SevenNet-0 (machine-learned potential) run on TaNbCo6 [P-6m2] finished: cell volume per atom = 12.0 A^3/atom
GFN1-xTB (tight binding) run on hexagonal close-packed elemental ruthenium, +1.5% biaxial strain in the (10-10) plane finished: total energy per atom referenced to zero strain = 9.621 meV atom⁻¹, direction-averaged in-plane stress σip (positive for tension) = 6.702 GPa